formula  space group  case  theory  remark  quadrupole coupling eQVzz/h of ⁹⁵Mo [MHz]  field-gradient asymmetry η
4H-SiC  P6_3mc  Mo_i, 4H polytype, charge +1, spin 1/2, about C3v symmetry, nucleus: Mo with 6 Si at 2.19 to 2.57 Å and 6 C at 2.19 to 2.31 Å, part of the defect and with the most spin  HSE06  not checked against measurements  -4.07  0.00